First-principles data

| Formula | Space group | System | Method | Remark | Result |
|---|---|---|---|---|---|
| zero-bias junction of FE HfO2(001) (Pca2_1) with Ti-terminated TiB2(0001) on both sides | - | sharp-interface monodomain model, 8 cation planes, TiB2 (AlB2 prototype) strained to the film's in-plane cell, cubic fluorite reference for P | r2SCAN+rVV10 | the same calculation in HSE06 missed its lab check | electron Schottky barrier height with polarization pointing away from the interface 1.09 eV; electron injection barrier at the electrode to which the polarization points 0.65 eV; hole Schottky barrier height with polarization pointing away from the interface 3.85 eV; Schottky barrier for holes Φ_Bp (P toward the contact) 4.28 eV |
| hexagonal aluminum nitride (AlN) | P63mc | interstitial H at the threading screw (c-type) dislocation, pure screw, b = [0001] along its own line, minimum-energy core found, single defect in a cell 10.0 Å long along the line | dielectric-dependent r2SCAN hybrid on r2SCAN geometries | the same calculation in r2SCAN missed its lab check in Si | binding energy to the dislocation in charge state +1 (positive = attractive) 2.40 eV |
| sapphire (aluminium oxide) | - | pair made of N replacing O and Cu at an interstitial site (N(O)–Cu(i)), charge +3, spin 3/2, about C1 symmetry, nucleus: N with 1 Cu at 1.93 Å and 4 Al at 1.96 to 2.27 Å, part of the defect and with the most spin | r2SCAN on HSE06 geometries | - | spin density integrated over the atom's Voronoi cell 1.009 electrons |
| surface reaction SiH3CH3* → SiH2CH3* + H* on silicon-terminated Mo3Si(110) precovered with 3.7 N(CH3)2/nm² | - | supercell area of 1.35 nm² | r2SCAN+rVV10//rev-vdW-DF2 | the same calculation in rev-vdW-DF2 missed its lab check on clean surfaces' barriers; the layer rearranges into a higher form than its reference, and a lower one may exist; the search may have missed a lower arrangement of the layer | activation barrier relative to the adsorbed reactant 0.51 eV; reverse barrier height, E_b,rev, from products at infinite separation on the surface 0.55 eV; apparent activation barrier, referenced to the gas-phase reactant -0.74 eV; coverage-induced shift of the transition-state energy from its clean-surface value, both relative to the gas phase 0.54 eV |
| 4H-SiC(0001), with one H on each top Si atom, after replacing 6.1 H per nm² by Br | - | reaction H(surface) + HBr(g) → Br(surface) + H2(g), 0.98 nm² cell | RPA@PBEsol//r2SCAN+rVV10 | r2SCAN+rVV10 missed its lab check on metals; on the hexagonally stacked one of this polytype's two terraces | avg. reaction energy, zero to current coverage -0.72 eV |
| amorphous gallium-zinc oxide (1:1 Ga:Zn) | - | O atom (bonded to 2 Ga and 2 Zn; to 1 Ga and 2 Zn without the defect; 2.59 Å from the defect) at interstitial H (charge -1; as H on metal; nearest metals Zn at 1.6 Å, Zn at 1.8 Å, Ga at 3.1 Å, Ga at 3.2 Å and Zn at 3.3 Å) | r2SCAN | not checked against measurements; a learned potential made the glass; usually not the lowest form at this charge; without the cell's charged background, about 0.2 eV higher per unit of positive charge; with the core hole its sign may differ | O 1s binding energy shift without final-state effects, relative to the O average in the defect-free film -0.06 eV; initial-state ΔBE(O 1s) vs. the same atom without the defect 0.35 eV |
| amorphous In-Ga-Zn oxide (In:Ga:Zn = 3:2:1) | - | O atom (bonded to 2 In and 1 Ga; 3.02 Å from the defect) at an O vacancy (charge +2; the missing O was bonded to 4 In; nearest metals In at 2.3 Å, In at 2.4 Å, In at 2.6 Å, In at 2.7 Å and Ga at 3.3 Å) | r2SCAN | not checked against measurements; a learned potential made the glass; the structure isn't a minimum in HSE06; without the cell's charged background, about 0.2 eV higher per unit of positive charge; with the core hole its sign may differ | O 1s binding energy shift without final-state effects, relative to the O average in the defect-free film -0.01 eV; initial-state ΔBE(O 1s) vs. the same atom without the defect 0.24 eV |
| lone Cd atom on a substrate-free pristine 1T-HfS2 single layer | - | TS for passing through the sheet | r2SCAN+rVV10 | the spin state depends on the k-mesh | Cd magnetic moment (Hirshfeld) 0.01 Bohr magnetons; spin moment of the whole cell (N↑ − N↓) 0.0 Bohr magnetons |
| zinc-blende InP | F-43m | P on In's site next to Sn on In's site, charge +1, Cs symmetry, local vibrational mode: the 5th highest of 11, mostly of atoms other than the defect's P, in a phonon gap | r2SCAN | its lab check passed, but had no case like this | harmonic vibrational frequency 278 1/cm |
| monoclinic hafnium dioxide | - | pair made of Sn replacing Hf and Sn replacing Hf (Sn(Hf)–Sn(Hf)), charge +1, spin 1/2, about C1 symmetry, nucleus: O with 2 Sn at 2.05 to 2.10 Å and 1 Hf at 2.10 Å, 2.7 Å from the atom with the most spin | HSE06 | - | principal component of A(¹⁷O) with the smallest absolute value 2.33 MHz; ¹⁷O principal hyperfine coupling constant (middle by magnitude) 2.75 MHz; ¹⁷O principal hyperfine coupling constant (largest in magnitude) -20.6 MHz; core-polarization contribution to the ¹⁷O isotropic hyperfine coupling constant 6.25 MHz |
| NH2O⁻-induced rupture of the Si–H bond of Si(OH)3-H in aqueous media | - | associative pathway, 3 additional explicit waters, etchant concentration 1 mol/L | ωB97M-V/SMD//B3LYP-D4 | this method missed its lab check | Gibbs free energy of association of the separated reactants into the reactant complex at 25 °C -28.4 kJ/mol; Gibbs free energy of the first transition state (Si-O bond formation) relative to the separated reactants at 25 °C 10.6 kJ/mol; free energy of intermediate 1 (adduct) at 25 °C with respect to the separated reactants -3.3 kJ/mol; ΔG‡(TS2) with respect to the separated reactants for Si–H bond scission at 25 °C 36.6 kJ/mol; ΔG of the second intermediate vs. separated reactants (bond broken, new group bound to the center, 25 °C) 10.9 kJ/mol; ΔG_PC relative to isolated reactants (T = 25 °C) -97.9 kJ/mol |
| a single Ir adatom on Al(111) under 1.5% of biaxial compression | - | - | r2SCAN+rVV10 | - | exchange-reaction energy with a surface atom -1.804 eV |
| the reaction Ru(Me-amd)2(CO)2* → Ru(CH3NC(CH3)NCH2)(Me-amd)(CO)2* + H* on Al-terminated RuAl(100) precovered with 13.6 H per nm² | - | 1.61 nm² cell, Me-amd: N,N'-dimethylacetamidinate | rev-vdW-DF2 | this method missed its lab check on clean surfaces' barriers | activation barrier relative to the adsorbed reactant 0.97 eV; apparent activation barrier, referenced to the gas-phase reactant -2.56 eV |
| an adlayer of CO on Al-terminated Ni2Al3(10-11) | - | 1.21 nm² cell | r2SCAN+rVV10//rev-vdW-DF2 | not checked against measurements; the surface itself rearranges; a forced packing, past saturation | integral adsorption energy per adsorbate at 14.1 nm⁻² (negative if bound) -0.63 eV |
| HfZrO4 | P-1 | As on O's site, an ordered alloy, on the 2i site with 1 Hf + 2 Zr + 1 O neighbours at a mean 2.20 Å, in the growth that favours it most, with chemical potentials relative to the elements of 0 eV for As and -4.18 eV for O | r2SCAN with HSE06 band edges | not checked against measurements | defect formation energy at the valence band maximum (q = +2) -1.38 eV; defect formation energy at the valence band maximum (q = -2) 13.79 eV |
| gallium(III) nitride (GaN) | - | pair made of Ca replacing Ga and P replacing N (Ca(Ga)–P(N)), net spin moment: 1 μB for charge +2, 0 μB for charge +1, metastable defect configuration for charge +2 | r2SCAN | it has rearranged away from the named sites; one charge is never the lowest (negative U); one charge would lose its carrier to a band; from an extrapolated curve; such values missed their lab check | relaxation energy in charge state +2, from the equilibrium geometry of charge state +1 0.41 eV; S (q = +2, from the q = +1 geometry) 13 |